GW (G0W0 from HSE06) gives GeBiSe<sub>3</sub> [R-3] (on the lattice of SiBiSe3) a calculated min. direct gap of 1.375 eV. EAM (force field) gives AuAg [P21/m] a V/N of 16.9 A^3/atom. DFT-PBEsol predicts that ordered SrAu<sub>5</sub>Al<sub>0.5</sub>Ga<sub>0.5</sub> [P-4m2] has a ΔE<sub>f</sub> of -0.46 eV atom⁻¹. PBEsol+DMFT gives MnB [I4<sub>1</sub>/amd] a long-time d-shell moment in the paramagnet (maximum over sites) of 1.318 Bohr magnetons, a largest instantaneous d-shell moment m<sub>inst</sub> of 2.271 Bohr magnetons and a QP mass enhancement of 3.154. DFT-PBEsol gives SnSeO<sub>5</sub> [C2/c] (at 1.5 GPa) a V/N of 14.0 A^3/atom. DFT-r2SCAN predicts that LaY4 [R-3m] has an elastic stiffness c33 of 69.52 GPa, an elastic stiffness c44 of 14.76 GPa, a ν<sub>VRH</sub> of 0.287, a v<sub>L</sub> (polycrystal) of 3.456 km s⁻¹, an isotropic aggregate V<sub>S</sub> of 1.889 km s⁻¹ and an elastic-constant Debye temperature T<sub>D</sub> of 193.7 K. r2SCAN+SOC gives LaY<sub>3</sub>Ag<sub>2</sub> [P4/mmm] (+2.4% uniaxial strain along [110]) a V/N of 28.0 A^3/atom. DFT (LDA) predicts that YNiAl<sub>3</sub> [Pnma] (+1.5% uniaxial strain along [010], other dimensions held) has an average DOS within approximately ±0.4 eV of the Fermi level of 0.455 states/eV per atom. DFT-PBEsol gives Nd2Co2Al [Immm] (at 5 GPa) (remark: doubtful: the average over energy may be far from the value at the Fermi level itself, and can even change the other way) an average DOS within approximately ±0.2 eV of the Fermi level of 2.830 states/eV per atom. mTASK gives CaNiSi<sub>2</sub> [P6<sub>3</sub>/mmc] (+2% uniaxial strain along [0001]) a calculated E<sub>g</sub> of 0.00 eV. DFT-PBEsol gives VAg<sub>3</sub> [Pm-3m] a B<sub>0</sub> of 116 GPa. DFT-HSE06 gives Pb<sub>4</sub>Sn<sub>3</sub>S<sub>6</sub>Se [Cm] (-2% uniaxial strain along [010]) (remark: doubtful: the cells may differ in a second way, such as a distortion that only some of them made, so their differences needn't come from the stated change) a unit cell dimension a of 14.34 angstrom, a length of lattice vector c of 12.61 angstrom, a shortest bond length from Pb to its first coordination sphere of 2.824 angstrom, a longest Pb bond length in the first coordination shell of 3.205 angstrom and a strain averaged over the two transverse directions of 0.884 %.